Calculated properties

YLuN2 [P-3m1], at 16 gigapascals | MS1 | photon energy at which the absorption coefficient reaches 10 μm⁻¹: 0.965 eV | reflectance at 589 nm: 26.65 % | index of refraction at 589 nm: 2.828 | index of refraction at 193 nm: 2.443 | extinction coefficient at 193 nm: 0.968